{"formula": "tetragonal Ag3Al5Ca2", "sg": "P-4m2", "xc": "r2SCAN", "imaginary part of the interband dielectric function at 0.5 eV": 70, "imaginary part of the interband dielectric function at 0.75 eV": 38, "imaginary part of the interband dielectric function at 1 eV": 25, "imaginary part of the interband dielectric function at 1.25 eV": 16, "imaginary part of the interband dielectric function at 1.5 eV": 15, "imaginary part of the interband dielectric function at 2 eV": 26}
{"formula": "monoclinic CaIn2Sn6", "sg": "C2/m", "xc": "r2SCAN", "imaginary part of the interband dielectric function at 3 eV": 10, "imaginary part of the interband dielectric function at 5 eV": 2.9}
{"formula": "Hf3NiAl3Si2", "sg": "P-62m", "xc": "r2SCAN", "imaginary part of the interband dielectric function at 3 eV": 17, "imaginary part of the interband dielectric function at 5 eV": 12}
{"formula": "Mg2Pd3In3", "sg": "P63/mcm", "xc": "r2SCAN", "imaginary part of the interband dielectric function at 0.5 eV": 65, "imaginary part of the interband dielectric function at 0.75 eV": 46, "imaginary part of the interband dielectric function at 1 eV": 40, "imaginary part of the interband dielectric function at 1.25 eV": 36, "imaginary part of the interband dielectric function at 1.5 eV": 37, "imaginary part of the interband dielectric function at 2 eV": 25}
{"formula": "tetragonal FeO6SnSr2", "sg": "P4/mmm", "xc": "r2SCAN+U", "imaginary part of the interband dielectric function at 0.5 eV": 0.31, "imaginary part of the interband dielectric function at 0.75 eV": 1.5, "imaginary part of the interband dielectric function at 1 eV": 3.6, "imaginary part of the interband dielectric function at 1.25 eV": 2.8, "imaginary part of the interband dielectric function at 1.5 eV": 2.9, "imaginary part of the interband dielectric function at 2 eV": 1.7}
{"formula": "YRh4In6", "sg": "I-42m", "xc": "r2SCAN", "imaginary part of the interband dielectric function at 0.5 eV": 104, "imaginary part of the interband dielectric function at 0.75 eV": 55, "imaginary part of the interband dielectric function at 1 eV": 38, "imaginary part of the interband dielectric function at 1.25 eV": 26, "imaginary part of the interband dielectric function at 1.5 eV": 22, "imaginary part of the interband dielectric function at 2 eV": 16}
{"formula": "Ba3InGa4", "sg": "C2/m", "xc": "r2SCAN", "imaginary part of the interband dielectric function at 3 eV": 8.7, "imaginary part of the interband dielectric function at 5 eV": 5.0}
{"formula": "tetragonal GaMg2Y", "sg": "P4/mmm", "xc": "r2SCAN", "imaginary part of the interband dielectric function at 3 eV": 10, "imaginary part of the interband dielectric function at 5 eV": 7.2}
{"formula": "rhombohedral Ba2Mg12Zn5", "sg": "R-3m", "xc": "r2SCAN", "imaginary part of the interband dielectric function at 3 eV": 7.2, "imaginary part of the interband dielectric function at 5 eV": 1.7}
{"formula": "orthorhombic Ir2Mo", "sg": "Cmcm", "xc": "r2SCAN", "imaginary part of the interband dielectric function at 0.5 eV": 50, "imaginary part of the interband dielectric function at 0.75 eV": 29, "imaginary part of the interband dielectric function at 1 eV": 31, "imaginary part of the interband dielectric function at 1.25 eV": 36, "imaginary part of the interband dielectric function at 1.5 eV": 37, "imaginary part of the interband dielectric function at 2 eV": 39}
{"formula": "tetragonal Ca2Ir", "sg": "I4/mcm", "xc": "r2SCAN", "imaginary part of the interband dielectric function at 3 eV": 10, "imaginary part of the interband dielectric function at 5 eV": 4.6}
{"formula": "Sc3CuC4", "sg": "Immm", "xc": "r2SCAN", "imaginary part of the interband dielectric function at 3 eV": 8.2, "imaginary part of the interband dielectric function at 5 eV": 7.6}
{"formula": "orthorhombic La2PdSn4", "sg": "Amm2", "xc": "r2SCAN", "imaginary part of the interband dielectric function at 3 eV": 15, "imaginary part of the interband dielectric function at 5 eV": 9.3}
{"formula": "cubic Ba4O19Re6", "sg": "I23", "xc": "r2SCAN", "imaginary part of the interband dielectric function at 0.5 eV": 36, "imaginary part of the interband dielectric function at 0.75 eV": 19, "imaginary part of the interband dielectric function at 1 eV": 7.7, "imaginary part of the interband dielectric function at 1.25 eV": 3.6, "imaginary part of the interband dielectric function at 1.5 eV": 5.2, "imaginary part of the interband dielectric function at 2 eV": 3.4}
{"formula": "Nb3Te2", "sg": "P21/m", "xc": "r2SCAN", "imaginary part of the interband dielectric function at 3 eV": 15, "imaginary part of the interband dielectric function at 5 eV": 9.0}
{"formula": "cubic InNi4U", "sg": "F-43m", "xc": "r2SCAN", "imaginary part of the interband dielectric function at 3 eV": 18, "imaginary part of the interband dielectric function at 5 eV": 12}